Computed values

Q: What does r2SCAN shifted to the HSE06 gap give for PbBe2(BO3)2 in P-1?
A: The photon energy hν at the 1 per micron onset of direct absorption is 5.25 eV, the theoretical absorption onset relative to the band gap is 0.36 eV, the photon energy hν at the 10 per micron onset of direct absorption is 5.36 eV, the direct-transition absorption coefficient α(589 nm) is 0.00 per μm and the theoretical maximum power conversion efficiency of a 0.5 μm thick solar cell from direct absorption is 0.0 %.

Q: What does HSE06 give for Na3Fe(SO4)3 in R-3?
A: The maximum absolute local magnetic moment on Fe (atomic-sphere integration) is 4.12 μ_B.

Task: estimate the r²SCAN result for PuBrF in P4/nmm.
Answer: atomic volume 21.2 Å^3/atom

Task: estimate the r²SCAN result for Sc2Au2Sn in P4/mbm.
Answer: resistivity–mean free path product along the worst axis 43.2 ×10⁻¹⁶ Ω m²

Task: estimate the r²SCAN result for Ho2CuGe4O12 in P-1.
Answer: shear modulus 45.0 GPa, Young's modulus 118 GPa, Poisson's ratio ν 0.31, theoretical density 5.85 g/cm^3, bulk modulus 93.8 GPa and Ranganathan–Ostoja-Starzewski anisotropy index 1.0

Q: What does r2SCAN with spin–orbit coupling give for Bi2S3 in C2/m?
A: The valence-band spin splitting Δv is 0.00 meV, the valence-band spin-splitting constant is 0.00 eV Å, the energy separation of the spin-split conduction bands is 0.00 meV and the spin-splitting coefficient α for conduction electrons is 0.00 eV Å.

Q: What does r²SCAN give for Y2Zn2Al in Cmmm?
A: The wavelength at the reflectance minimum is 540 nm and the reflectance at the dip is 45 %.

Task: estimate the r2SCAN+rVV10 result for C18H48GeSi4 in R3.
Answer: valence-band hole effective mass within the ab plane 18 mₑ and hole effective mass along c 12 mₑ

Q: What does r²SCAN give for TiAgIn2 in P4/mmm?
A: The principal EFG component Vzz at the Ti site is -0.46 ×10²¹ V/m², the EFG asymmetry parameter η at the Ti site is 0.00, the absolute value of eQV_zz/h at the titanium nucleus is 2.76 MHz, the highest Ti NQR frequency is 0.590 MHz, the principal EFG component Vzz at the Ag site is 6.15 ×10²¹ V/m² and the EFG asymmetry parameter η at the Ag site is 0.00.

Task: estimate the r²SCAN result for Zr6In5Sn in Immm.
Answer: Zr 4d partial density of states at the Fermi level per eV per Zr atom 0.78, In 5s partial density of states at the Fermi level per eV per In atom 0.031, In 5p partial density of states at the Fermi level per eV per In atom 0.15, Sn 5s partial density of states at the Fermi level per eV per Sn atom 0.026 and Sn 5p partial density of states at the Fermi level per eV per Sn atom 0.13

Q: What does r2SCAN+rVV10 give for BaSr2S3 in Immm?
A: The electron effective mass is 0.43 mₑ.

Q: What does r2SCAN+rVV10 give for In3Se4 in R-3m?
A: The wavelength at the reflectance minimum is 610 nm and the reflectance at the dip is 24 %.

Task: estimate the r²SCAN result for Y2Ni4AsP3 in P-4m2.
Answer: B0 150 GPa

Q: What does r²SCAN give for CaNi2Zn4 in I4/mmm?
A: The optical absorption per unit volume of a small spherical particle in water between 400 and 700 nm is 18 μm²/μm³ and the optical absorption per unit volume of a small spherical particle in water between 700 and 1350 nm is 6.2 μm²/μm³.

Q: What does r2SCAN+rVV10 give for Cs4Pa3US12 in Im-3m?
A: The atomic volume is 29.0 Å^3/atom.

Task: estimate the r²SCAN result for the 119Sn Mössbauer spectrum of In8Sn3 in C2/m.
Answer: mean isomer shift δ with respect to CaSnO3 or SnO2 2.81 mm/s